compound; symmetry; theory; bulk modulus [GPa]
RaAl₄; #139; r²SCAN; 52